At the r2SCAN+rVV10 level, Pb adatom on free-standing 1H-MoSe2 monolayer with a Mo monovacancy (at its adsorption site) shows a Bader charge of Pb of 0.83 e, a Hirshfeld moment of Pb of 0.05 μB, a net spin moment of 2 μB and a shortest Pb-Se distance of 2.70 Å.